Computed values

Task: estimate the ωB97M-V//r2SCAN+rVV10 result for the reaction F* + HfCp(NMe2)3 → NMe2* + Hf(C5H5)F(NMe2)2 (HfCp(NMe2)3 = (cyclopentadienyl)tris(dimethylamido)hafnium) on a-SiO2 with 4.1 F/nm² (1.45 nm² surface unit cell) (remark: r2SCAN+rVV10 missed its lab check on barriers; a higher saddle may lie on the way; a lower path may exist; one patch of a glass that a learned potential made; the slab has a lower form).
Answer: activation barrier (from the adsorbed state) -0.01 eV, transition-state energy (relative to the separated reactants) -1.05 eV and largest barrier from a minimum on the path itself 0.17 eV

Task: estimate the RPBE//rev-vdW-DF2 result for AlH3(N(CH3)3) adsorbed on Ru(0001) precovered with 13.8 Al per nm² (1.02 nm² cell) (remark: the same calculation in rev-vdW-DF2 missed its lab check on clean surfaces; an adsorbed state may be short-lived).
Answer: adsorption energy (negative if bound) -0.10 eV

Q: What does r2SCAN+rVV10 give for the reaction AlH2* + F* + SiH4(g) → AlH3* + SiH3F(g) at a top Al atom (originally bonded to 5 F) on α-AlF3(01-12) at its fivefold site (1.92 nm² cell) (remark: not checked against measurements)?
A: The reaction energy of the ligand's uptake is 1.23 eV.

Q: What does PW6B95-D3(BJ)//ωB97X-D3(BJ) give for the reactant complex of the gas-phase reaction Hf(CH3O)(MeCp)2(CH3) + HOSiH2OSiH2OH → Hf(OSiH2OSiH2OH)(CH3O)(MeCp)2 + CH4 (singlet; second reactant: a molecular model of a pair of neighbouring silanols; surface modeled: silica) (remark: not checked against measurements)?
A: The enthalpy at 298 K relative to the separated reactants is -55.4 kJ/mol.

Q: What does PBEsol ΔSCF on r2SCAN+rVV10 geometries give for a C atom (bonded to 3 H and In, and to Ti of the surface) of intact adsorbed InMe3 on bare C54-phase TiSi2(001) (0.64 nm⁻² coverage) (remark: its lab check passed, but had no case like this; the thin slab distorts; the surface is metastable, as it has a lower form; at best metastable, as a reacted form is lower)?
A: The core-level C 1s binding energy (from the Fermi level, calibrated to one measured line) is 283.65 eV.

Task: estimate the PBEsol on HSE06 geometries result for Al incorporated on the Zr sublattice in monoclinic zirconium(IV) oxide (charge +1, spin 1, about C1 symmetry, nucleus: O with 1 Al at 2.00 Å and 3 Zr at 2.13 to 2.36 Å, 2.89 Å from the atom with the most spin) (remark: a lower, rearranged state exists).
Answer: isotropic ¹⁷O hyperfine coupling a -1.24 MHz, axial ¹⁷O hyperfine coupling b (A∥ = a + 2b) -2.81 MHz, quadrupole coupling eQVzz/h of ¹⁷O -0.95 MHz and net spin on the atom (in its Voronoi cell) 0.054 electrons

Task: estimate the ωB97M-V//ωB97X-D3(BJ) result for gaseous LaBr2(NH2) (name: amidodibromolanthanum).
Answer: change in the cation's energy on relaxing from the neutral's geometry -0.97 eV and change in the anion's energy on relaxing from the neutral's geometry -0.08 eV

Q: What does transition-state theory on r2SCAN+rVV10 (no better than guessing on published processes) give for the initial uptake of MoO2Cl2 after the inhibitor butanethiol (100 Pa; a full layer wherever it stays) on Si(110), with one H on each top Si atom versus amorphous HfO2 with 6.7 OH per nm² (10 Pa precursor partial pressure) (remark: this method missed its lab check on sticking probabilities; first steps on ideal surfaces, not a film's selectivity; one patch of a glass that a learned potential made; the limits are for a further step that takes 1 s or no time; this approach missed its lab check on selectivity; uptake on H-terminated Si(110) is rough)?
A: The lower limit of log10 of the uptake rate on H-terminated Si(110) over that on HfO2 (250 °C) is -10.5 and the upper limit of log10 of the uptake rate on H-terminated Si(110) over that on HfO2 (250 °C) is -7.